Computed values

* Zn3In3Ga8 (space group Immm): DFT (r2SCAN) free-carrier plasma frequency 6.89 eV, Fermi-surface rms average of vF 9.70 ×10⁵ m/s, product of resistivity and mean free path 10.9 ×10⁻¹⁶ Ω m², ħω_p,min 6.28 eV, max. plasma freq. 7.90 eV, figure of merit ρλ along the optimal transport axis 8.90 ×10⁻¹⁶ Ω m²
* Sr3Ag4Al2 (space group #12): DFT (r2SCAN) free-carrier plasma frequency 3.15 eV, Fermi-surface rms average of vF 4.27 ×10⁵ m/s, product of resistivity and mean free path 23.9 ×10⁻¹⁶ Ω m², ħω_p,min 2.42 eV, max. plasma freq. 3.89 eV, figure of merit ρλ along the optimal transport axis 16.0 ×10⁻¹⁶ Ω m²
* Pt2AuZn2 (space group #127): DFT (r2SCAN) free-carrier plasma frequency 6.64 eV, Fermi-surface rms average of vF 10.1 ×10⁵ m/s, product of resistivity and mean free path 11.6 ×10⁻¹⁶ Ω m², ħω_p,min 6.39 eV, max. plasma freq. 7.12 eV, figure of merit ρλ along the optimal transport axis 9.76 ×10⁻¹⁶ Ω m²
* Ca3PtZn8 (space group #166): DFT (r2SCAN) free-carrier plasma frequency 4.68 eV, Fermi-surface rms average of vF 6.08 ×10⁵ m/s, product of resistivity and mean free path 14.8 ×10⁻¹⁶ Ω m², ħω_p,min 4.67 eV, max. plasma freq. 4.70 eV, figure of merit ρλ along the optimal transport axis 14.2 ×10⁻¹⁶ Ω m²
* TiPdAs (space group #62): DFT (r2SCAN) free-carrier plasma frequency 1.61 eV, Fermi-surface rms average of vF 2.36 ×10⁵ m/s, product of resistivity and mean free path 48.0 ×10⁻¹⁶ Ω m², ħω_p,min 1.55 eV, max. plasma freq. 1.72 eV, figure of merit ρλ along the optimal transport axis 41.3 ×10⁻¹⁶ Ω m²
* CaLaZnSn (space group F-43m): DFT (r2SCAN) free-carrier plasma frequency 4.19 eV, Fermi-surface rms average of vF 4.98 ×10⁵ m/s, product of resistivity and mean free path 15.0 ×10⁻¹⁶ Ω m²
* Co4CuAl12 (space group C2/m): DFT (r2SCAN) free-carrier plasma frequency 2.60 eV, Fermi-surface rms average of vF 3.88 ×10⁵ m/s, product of resistivity and mean free path 30.1 ×10⁻¹⁶ Ω m², ħω_p,min 1.64 eV, max. plasma freq. 3.76 eV, figure of merit ρλ along the optimal transport axis 15.3 ×10⁻¹⁶ Ω m²
* Ca3Au3Zn8 (space group Immm): DFT (r2SCAN) free-carrier plasma frequency 4.66 eV, Fermi-surface rms average of vF 6.25 ×10⁵ m/s, product of resistivity and mean free path 15.4 ×10⁻¹⁶ Ω m², ħω_p,min 4.27 eV, max. plasma freq. 5.02 eV, figure of merit ρλ along the optimal transport axis 13.6 ×10⁻¹⁶ Ω m²
* CoPd (space group Cmmm): DFT (r2SCAN) free-carrier plasma frequency 5.69 eV, Fermi-surface rms average of vF 4.19 ×10⁵ m/s, product of resistivity and mean free path 9.88 ×10⁻¹⁶ Ω m², ħω_p,min 5.34 eV, max. plasma freq. 6.23 eV, figure of merit ρλ along the optimal transport axis 8.83 ×10⁻¹⁶ Ω m²
* FePd5Au2 (space group I4/mmm): DFT (r2SCAN) free-carrier plasma frequency 5.05 eV, Fermi-surface rms average of vF 4.64 ×10⁵ m/s, product of resistivity and mean free path 11.9 ×10⁻¹⁶ Ω m², ħω_p,min 4.81 eV, max. plasma freq. 5.17 eV, figure of merit ρλ along the optimal transport axis 11.8 ×10⁻¹⁶ Ω m²
* SrY4S5 (space group #12): DFT (r2SCAN) free-carrier plasma frequency 4.17 eV, Fermi-surface rms average of vF 6.26 ×10⁵ m/s, product of resistivity and mean free path 18.6 ×10⁻¹⁶ Ω m², ħω_p,min 3.16 eV, max. plasma freq. 5.07 eV, figure of merit ρλ along the optimal transport axis 13.9 ×10⁻¹⁶ Ω m²
* RuAl5 (space group #140): DFT (r2SCAN) free-carrier plasma frequency 3.54 eV, Fermi-surface rms average of vF 4.29 ×10⁵ m/s, product of resistivity and mean free path 17.8 ×10⁻¹⁶ Ω m², ħω_p,min 3.53 eV, max. plasma freq. 3.55 eV, figure of merit ρλ along the optimal transport axis 17.3 ×10⁻¹⁶ Ω m²
* Co3Ge (space group #225): DFT (r2SCAN) free-carrier plasma frequency 6.41 eV, Fermi-surface rms average of vF 4.85 ×10⁵ m/s, product of resistivity and mean free path 7.80 ×10⁻¹⁶ Ω m², spin polarization of the current 75 %
* Ti2ZnSb3 (space group #115): DFT (r2SCAN) free-carrier plasma frequency 3.00 eV, Fermi-surface rms average of vF 3.60 ×10⁵ m/s, product of resistivity and mean free path 20.9 ×10⁻¹⁶ Ω m², ħω_p,min 1.82 eV, max. plasma freq. 3.44 eV, figure of merit ρλ along the optimal transport axis 16.3 ×10⁻¹⁶ Ω m²
* Ta5WAs2 (space group #71): DFT (r2SCAN) free-carrier plasma frequency 3.75 eV, Fermi-surface rms average of vF 3.84 ×10⁵ m/s, product of resistivity and mean free path 14.0 ×10⁻¹⁶ Ω m², ħω_p,min 2.74 eV, max. plasma freq. 4.19 eV, figure of merit ρλ along the optimal transport axis 11.3 ×10⁻¹⁶ Ω m²
* Zr2MnZn (space group #123): DFT (r2SCAN) free-carrier plasma frequency 3.96 eV, Fermi-surface rms average of vF 3.38 ×10⁵ m/s, product of resistivity and mean free path 12.0 ×10⁻¹⁶ Ω m², ħω_p,min 3.55 eV, max. plasma freq. 4.68 eV, figure of merit ρλ along the optimal transport axis 8.66 ×10⁻¹⁶ Ω m²
* Sc3MgN (space group #6): DFT (r2SCAN) free-carrier plasma frequency 1.81 eV, Fermi-surface rms average of vF 2.04 ×10⁵ m/s, product of resistivity and mean free path 34.1 ×10⁻¹⁶ Ω m², ħω_p,min 1.06 eV, max. plasma freq. 2.41 eV, figure of merit ρλ along the optimal transport axis 21.8 ×10⁻¹⁶ Ω m²
* La2ScRh4Sb3 (space group #115): DFT (r2SCAN) free-carrier plasma frequency 2.48 eV, Fermi-surface rms average of vF 2.77 ×10⁵ m/s, product of resistivity and mean free path 25.8 ×10⁻¹⁶ Ω m², ħω_p,min 2.18 eV, max. plasma freq. 2.62 eV, figure of merit ρλ along the optimal transport axis 21.0 ×10⁻¹⁶ Ω m²
* Pd2Pt2Zn (space group Immm): DFT (r2SCAN) free-carrier plasma frequency 4.75 eV, Fermi-surface rms average of vF 3.51 ×10⁵ m/s, product of resistivity and mean free path 9.90 ×10⁻¹⁶ Ω m², ħω_p,min 2.83 eV, max. plasma freq. 6.38 eV, figure of merit ρλ along the optimal transport axis 5.55 ×10⁻¹⁶ Ω m²
* SrRhBi2 (space group Immm): r2SCAN+rVV10 free-carrier plasma frequency 3.09 eV, Fermi-surface rms average of vF 4.48 ×10⁵ m/s, product of resistivity and mean free path 24.5 ×10⁻¹⁶ Ω m², ħω_p,min 2.72 eV, max. plasma freq. 3.61 eV, figure of merit ρλ along the optimal transport axis 18.8 ×10⁻¹⁶ Ω m²
* Y2NiRu (space group #38): DFT (r2SCAN) free-carrier plasma frequency 2.34 eV, Fermi-surface rms average of vF 2.66 ×10⁵ m/s, product of resistivity and mean free path 26.8 ×10⁻¹⁶ Ω m², ħω_p,min 2.09 eV, max. plasma freq. 2.49 eV, figure of merit ρλ along the optimal transport axis 22.2 ×10⁻¹⁶ Ω m²
* Ta2Ru5GaB2 (space group #127): DFT (r2SCAN) free-carrier plasma frequency 3.41 eV, Fermi-surface rms average of vF 4.00 ×10⁵ m/s, product of resistivity and mean free path 18.4 ×10⁻¹⁶ Ω m², ħω_p,min 1.80 eV, max. plasma freq. 5.34 eV, figure of merit ρλ along the optimal transport axis 8.17 ×10⁻¹⁶ Ω m²
* Ti3IrN (space group #63): DFT (r2SCAN) free-carrier plasma frequency 2.70 eV, Fermi-surface rms average of vF 3.29 ×10⁵ m/s, product of resistivity and mean free path 23.0 ×10⁻¹⁶ Ω m², ħω_p,min 2.02 eV, max. plasma freq. 3.14 eV, figure of merit ρλ along the optimal transport axis 17.3 ×10⁻¹⁶ Ω m²
* Sc12Ni6Ge (space group Im-3): DFT (r2SCAN) free-carrier plasma frequency 1.58 eV, Fermi-surface rms average of vF 1.20 ×10⁵ m/s, product of resistivity and mean free path 28.8 ×10⁻¹⁶ Ω m², spin polarization of the current 10 %